crystal, symmetry, case, functional, remark, result
zirconia, P2_1/c, "baddeleyite structure, axes a < b < c, β = 99°, in shear on (011) along [100], other stresses relaxed", HSE06 on r2SCAN geometries, the same calculation in r2SCAN missed its lab check; the functionals may not fail in the same way, ideal shear strength (estimated at the r2SCAN peak strain) 11.6 GPa
aluminum nitride, -, "zinc–zirconium complex (Zn_{Al}–Zr_{Al}), charge -1, spin 1/2, about Cs symmetry, nucleus: Al with 4 N at 1.84 to 1.90 Å, 3.26 Å from the atom with the most spin, mean of 2 alike", PBEsol on HSE06 geometries, "the sign means little, as η is near 1", ²⁷Al nuclear quadrupole coupling constant (NQCC) 2.74 MHz
amorphous Ga-Zn oxide (Ga:Zn = 1:5), -, "Ga atom (bonded to 4 O; 3.11 Å from the defect) at an O vacancy with one H 2.3 Å away (charge -1; as H on metal; the missing O was bonded to 1 Ga and 3 Zn; the metals nearest to the vacant site are Zn at 1.3 Å, Ga at 1.5 Å, Zn at 2.0 Å, Zn at 2.4 Å and Zn at 3.5 Å)", HSE06 on r2SCAN geometries, "such values missed their lab check; a learned potential made the glass; metals trap two of the electrons, and in HSE06 such forms are almost never as stable as charge +1", nuclear quadrupole coupling constant C_Q of ⁷¹Ga -18.2 MHz
Re, P63/mmc, "Y migration by the vacancy mechanism, on Re's site, paired with a vacancy of Re", optB86b-vdW on r2SCAN geometries, not checked against measurements; may not be converged with the cell's size, solute–vacancy binding enthalpy at 0 K (positive when the pair is bound) 1.23 eV
silicon, -, "zinc–chromium complex (Zn_{Si}–Cr_{i}), charge +1, spin 3/2, about C3v symmetry, nucleus: Si with 4 Si at 2.36 to 2.40 Å and 1 Cr at 2.87 Å, 2.87 Å from the atom with the most spin, mean of 3 alike", PBEsol on HSE06 geometries, may be spin-contaminated; the isotropic part lacks core polarization, isotropic hyperfine constant a(²⁹Si) -1.34 MHz; anisotropic ²⁹Si hyperfine constant b (A∥ = a + 2b) -1.61 MHz
amorphous In-Ga-Zn oxide (In:Ga:Zn = 2:1:3), -, "O atom (bonded to 1 In, 1 Ga and 2 Zn at 1.89 to 2.20 Å), defect-free, quenched sample 5", LAK on r2SCAN geometries, such values missed their lab check; a learned potential made the glass, ¹⁷O C_Q 3.17 MHz
uncovered (110) face of molybdenum, -, "band of the rock of CH3 bonded to N (the 3rd highest in wavenumber of 4 such; one mode per cell) at the reacting site before the step NMe2* → MeN=CH2* + H* (earlier: NMe2 is adsorbed alone), 1.1 nm² cell", rev-vdW-DF2, such values missed their lab check in r2SCAN+rVV10, ν̃_harm 1040 1/cm
hydrogen-terminated InN(000-1) surface, -, "reaction In(CH3)3(g) + H* → In(CH3)2* + CH4(g) (exchange with a surface group; the molecule's C atom bonds to the surface group's H atom, and the rest of the molecule stays on the surface) at a surface N atom, H on three top atoms in four, 1.30 nm² cell", RPBE//r2SCAN+rVV10, not checked against measurements; includes a rearrangement after desorption, product desorption energy -0.37 eV